DFT results

- amorphous InGaZnO4 (cooled at 270 K/ps), Ga atom (bonded to 4 O at 1.80 to 1.86 Å), defect-free, quenched sample 3: r2SCAN with semicore states (remark: such values missed their lab check; a learned potential made the glass) C_Q(⁷¹Ga) 13.5 MHz